First-principles data

According to WC, Zn2Ni2PtCoTi2 in C222, no. 21 has a density of states N(E) averaged over approximately E_F ± 0.4 eV of 0.538 states/eV per atom.

At the DFT (PBEsol) level, GaRu2Hf in P4/mmm, no. 123 shows a bulk resistivity at room temperature of 11.6 micro-ohm cm.

According to r2SCAN meta-GGA, Ga2PtRh3 in P2/m, no. 10 (+1% biaxial strain in the (001) plane) has a density of states N(E) averaged over approximately E_F ± 0.2 eV of 0.676 states/eV per atom, an E_strain of 3.133 meV atom⁻¹ and a mean in-plane normal stress in the tension-positive convention of 3.457 GPa.

According to DFT (PBEsol), NaRuF6 in R-3 (+1% biaxial strain in the (0001) plane, other dimensions held) (remark: doubtful: it relaxed to a cell whose proportions differ from the given one's by over 8%) has a frequency of the lowest Γ-point optical mode (negative values denote imaginary frequencies) of 36.01 1/cm.

According to r2SCAN meta-GGA, Na2CaPbCl6 in R3 has a V/N of 27.4 Å³/atom.

At the DFT (PBEsol) level, CoIrRuTa in Pmmm, no. 47 shows a K_0 of 310 GPa.

According to DFT-LDA, Cu3Nb in P4/mmm, no. 123 has a formation energy per atom of 0.04 eV per atom.

At the r2SCAN meta-GGA level, RuVP in F-43m, no. 216 (on the lattice of VRuAs) shows a static ε_r of 47.4.

According to r2SCAN meta-GGA, NbZrBa2O6 in Fm-3m, no. 225 has a total EPC strength λ of 0.190 and an electron mean free path (EMFP) at 300 K of 13.70 nm.

According to HSE06 hybrid DFT, B2 MnNi in Pm-3m, no. 221 (+1.6% uniaxial strain along [110]) (remark: without LO-TO splitting) has a highest phonon wavenumber at q = 0 (without LO–TO splitting) of 260 1/cm.

According to r2SCAN meta-GGA, AuScMg2 in P4mm, no. 99 has a density of 5.889 g/cm^3, a mean NN distance of 2.914 Å, an a of 3.446 Å, a unit-cell parameter c of 6.900 Å and a ⟨d_NN⟩ (Au site, 8-fold coordination) of 2.882 Å.

At the PET-OMAD-S (machine-learned potential) level, CdZn2Se3 in Imm2 (at 4 GPa) shows a V/N of 22.7 Å³/atom.